Computed values

Within r2SCAN, of the electrons alone, at long wavelengths, Cd3Te2O6Cl2 (#12) is found to have a birefringence δ of 0.120 and a refractive index (RI) of 1.936.

Within DFT (r2SCAN), AlFeSc (#38) is found to have an imaginary part of the interband dielectric function averaged over 800–2500 nm of 48.4, a mean absorption cross section per unit volume of a small sphere in water at wavelengths from 700 to 1350 nm of 4.7 μm² per μm³ and a mean absorption cross section per unit volume of a small sphere in water at wavelengths from 400 to 700 nm of 18.6 μm² per μm³.